Q: What does a collision-limit estimate on r2SCAN-D4//PBE0-D3(BJ) give for the gas-phase reaction Li(dmp) → Li + dmp (dmp: 3-dimethylaminopropyl) (remark: not checked against measurements)?
A: The log10 of an upper bound on the high-pressure rate constant in s⁻¹ (200 °C) is -6.1, the log10 of an upper bound on the high-pressure rate constant in s⁻¹ (300 °C) is -2.0 and the log10 of an upper bound on the high-pressure rate constant in s⁻¹ (400 °C) is 0.8.

Task: estimate the RPBE//r2SCAN+rVV10 result for the reaction Mo(CO)6 → Mo(CO)5* + CO (neutral ligand's displacement) on α-cristobalite SiO2(101) terminated by 4.9 non-geminal single silanol groups per nm² (in-plane supercell area 1.63 nm²) (remark: not checked against measurements).
Answer: activation barrier (from the adsorbed state) 1.49 eV, transition-state energy (relative to the separated reactants) 1.80 eV, reverse barrier (from the adsorbed products) 0.50 eV and overall barrier (largest rise from any state to a later one, desorption included) 1.80 eV